Calculated properties

hexagonal BaCu3Au2 in P6/mmm
functional: DFT (r2SCAN)
bulk modulus B: 88 GPa

rhombohedral MgZrF6 (magnesium fluorozirconate) in R-3
functional: DFT (r2SCAN)
bulk modulus B: 11 GPa

tetragonal AmNiBN in P4/nmm
functional: DFT (r2SCAN)
bulk modulus B: 156 GPa

YPd5Al2 in I4/mmm
functional: DFT (r2SCAN)
bulk modulus B: 148 GPa

MgHg3Se4 in P-4m2
functional: r2SCAN+rVV10
bulk modulus B: 52 GPa

Heusler Au2ZrIn in Fm-3m
functional: DFT (PBE)
bulk modulus B: 125 GPa

hexagonal TiMoC2 in P63/mmc, nonmagnetic calculation
functional: DFT (r2SCAN)
bulk modulus B: 317 GPa

Lu3AlN in Pm-3m
functional: DFT (r2SCAN)
bulk modulus B: 106 GPa

inverse perovskite Sc3AlC
functional: DFT (r2SCAN)
bulk modulus B: 106 GPa

orthorhombic Rb2HgBr4 in Pbam
functional: r2SCAN+rVV10
bulk modulus B: 18 GPa

monoclinic RbSi2As2 in C2/m
functional: DFT (r2SCAN)
bulk modulus B: 41 GPa

tetragonal Mg2In5Bi in P4/mmm
functional: DFT (PBE)
bulk modulus B: 37 GPa

orthorhombic NaCuSnS3 in Cmcm
functional: r2SCAN+rVV10
bulk modulus B: 43 GPa

monoclinic LiAsF4 in C2
functional: DFT (r2SCAN)
bulk modulus B: 9 GPa

orthorhombic ThHgPo3 in Cmcm
functional: r2SCAN+rVV10
bulk modulus B: 48 GPa

ZrCo2Zn in Fm-3m
functional: DFT (r2SCAN)
bulk modulus B: 131 GPa

CoOs4Ir4 in I4/mmm
functional: DFT (PBE)
bulk modulus B: 350 GPa

tetragonal Y2Pt2In in P4/mbm
functional: DFT (r2SCAN)
bulk modulus B: 107 GPa

tetragonal HfCrC in P4/nmm
functional: DFT (r2SCAN)
bulk modulus B: 164 GPa

orthorhombic InOF (indium oxide fluoride) in Fddd
functional: DFT (PBE)
bulk modulus B: 135 GPa

hexagonal Gd3AgGa5 in P-62m
functional: DFT (r2SCAN)
bulk modulus B: 76 GPa

monoclinic SrC2O2N2 (strontium cyanate) in P21/c
functional: r2SCAN+rVV10
bulk modulus B: 89 GPa

CeCdF6 in P21/m
functional: DFT (r2SCAN)
bulk modulus B: 69 GPa

orthorhombic La2NiCu3 in Pmm2
functional: DFT (r2SCAN)
bulk modulus B: 76 GPa